Computed values

CaLaIn₄ (Imm2) (-2% uniaxial strain parallel to [100]) was studied in HSE06, where its theoretical band gap equals 0.00 eV. AgCuBi₂Se₄ (I-4) (pressure: 4 GPa) was studied in PBEsol+U, where its theoretical band gap equals 0.40 eV. As measured, PtS2 (P-3m1) has a band gap of 0.95 eV (layer-type structure). 1T-PtS₂ was studied in HISS, where its theoretical band gap equals 1.69 eV. Within HSE06, Ir4PdAuZn6 (I4/mmm) (+2% uniaxial strain along [001], other dimensions held) is found to have a theoretical band gap of 0.00 eV. Within HSE06, Ti3Pd5 (P4/mmm) (+3% biaxial strain in the (001) plane) is found to have a theoretical band gap of 0.00 eV. Within HSE06, Ti₃Zn₂Ge (P4/mmm) is found to have a theoretical band gap of 0.00 eV. Measurements on Nb2GeC (P63/mmc) find a band gap of 0 eV (a metal, no gap). Nb₂GeC MAX phase was studied in PBEsol+DMFT, where its theoretical band gap equals 0.00 eV. Within HISS, SrRuPb2O6 (R-3) is found to have a theoretical band gap of 0.00 eV. Ag₂ZrCl₆ (R-3) was studied in DSH, where its theoretical band gap equals 5.46 eV. Within HISS+SOC, InAl4N2P3 (R3m) (+3% biaxial strain in the (10-10) plane, other dimensions held) is found to have a theoretical band gap of 0.74 eV. Within PBE0, ordered AlP₀.₄As₀.₆ (I-4m2) (+1% (110) biaxial strain) is found to have a theoretical band gap of 2.67 eV. ScTiAl₆ (P4/mmm) was studied in PBEsol, where its theoretical band gap equals 0.00 eV. Within PBEsol, ordered Cd₀.₆Zn₀.₄S (R3m) is found to have a theoretical band gap of 1.16 eV. Within HSE06, Sc₂Pd₂ZnAu (Amm2) is found to have a theoretical band gap of 0.00 eV. Measurements on HfO2 (monoclinic, P21/c) find a band gap of 5.8 eV. Within LAK, cubic HfO₂ (Fm-3m) is found to have a theoretical band gap of 4.51 eV. Within HSE06, Pb₂SnMgSe₄ (Pm) is found to have a theoretical band gap of 1.52 eV. In experiments on unstrained AgAlO2 (orthorhombic β, Pna21), the band gap is 2.95 eV. β-AgAlO₂ (-3.6% (001) biaxial strain) was studied in HSE06, where its theoretical band gap equals 2.49 eV. Ca₂InNi₂ (Immm) was studied in vdW-DF-cx, where its theoretical band gap equals 0.00 eV. Rb₃Ag₃Sb₂ (R-3m) was studied in HSE06, where its theoretical band gap equals 1.80 eV. Within HSE06, HgCd₄STe₄ (R3m) (-0.8% (0001) biaxial strain) is found to have a theoretical band gap of 0.69 eV. In experiments on unstrained Nb3Sb (A15, Pm-3n), the band gap is 0 eV (a metal, no gap). Nb3Sb (Pm-3n) (+2.4% biaxial strain in the (110) plane) was studied in HSE06, where its theoretical band gap equals 0.00 eV. LiGaSiSe₄ (I-4) was studied in HSE06, where its theoretical band gap equals 3.69 eV. PdTl₂F₆ (Fm-3m) (-2.25% uniaxial strain parallel to [110]) was studied in PBEsol (remark: doubtful: two programs disagree under PBEsol), where its theoretical band gap equals 1.58 eV. TaRuRhAl (I-4m2) was studied in HSE06, where its theoretical band gap equals 0.00 eV. ScHfTaO6 (P42nm) (+1.5% uniaxial strain along [100]) was studied in evGW0@r2SCAN, where its theoretical band gap equals 5.44 eV. Within r2SCAN, MgHfRh4Zn2 (P4/mmm) is found to have a theoretical band gap of 0.00 eV. Sr₅MgSeS₅ (Cm) was studied in PBEsol, where its theoretical band gap equals 2.27 eV. Au₂Zn₃ (P-3m1) was studied in HSE06, where its theoretical band gap equals 0.00 eV. CaCd₂ZnSe₄ (R3m) was studied in r2SCAN, where its theoretical band gap equals 1.32 eV. Within HSE12, chalcopyrite CuBSe2 (I-42d) (+1.5% biaxial strain in the (001) plane) is found to have a theoretical band gap of 2.61 eV. As measured, unstrained SrCl2 (Fm-3m) has a band gap of 7.5 eV. cubic SrCl₂ (-1.2% (111) biaxial strain) was studied in HSE06, where its theoretical band gap equals 6.51 eV. Within HSE06, CsPbInCl₆ (P312) (uniaxial strain ∥ [11-20]: -2.4%, transverse dimensions constant) is found to have a theoretical band gap of 4.56 eV.